{"compound": "Ag2 Be1 S4 Si1", "space_group": "#82", "method": "r2SCAN", "shear modulus [GPa]": 23, "Young's modulus [GPa]": 63}
{"compound": "Be1 Mn1 O3", "space_group": "#167", "method": "r2SCAN", "volume [Å³/atom]": 8.2}